DFT results

RuNi₃Si₈ [Pm-3m, cubic], +2.4% biaxial strain in the (001) plane
functional: DFT-PBEsol
resistivity at 300 K: 13.9 μΩ cm

MgCuSn [F-43m, cubic]
functional: DFT-r2SCAN
resistivity at 300 K: 5.8 μΩ cm

PdAuAgIn [Pmmm, orthorhombic], on the lattice of PdAuCuIn
functional: DFT-PBEsol
resistivity at 300 K: 5.9 μΩ cm

Mg₃Pd₄Al₂ [P-3m1, trigonal]
functional: DFT-r2SCAN
resistivity at 300 K: 8.3 μΩ cm